Calculated properties

tin-doped InP (F-43m) with a dopant concentration of 3.1×10²⁰ atoms/cm³ (1.56% of the phosphorus replaced), periodic array of neutral dopants, at the undoped r2SCAN+rVV10 lattice, no spin-orbit coupling / LAK on r2SCAN geometries (remark: not checked against measurements; its carriers are neither clearly free nor bound; the valence band edge is ill-defined) / mean energy of the majority-spin Sn p level in the valence band (above the valence band edge): -0.08 eV / bottom of the majority-spin Sn p level in the valence band (above the valence band edge): -0.16 eV / top of the majority-spin Sn p level in the valence band (above the valence band edge): 0.010 eV / filling of the majority-spin Sn p level in the valence band: 100 % / share on Sn of the majority-spin Sn p level in the valence band: 27 %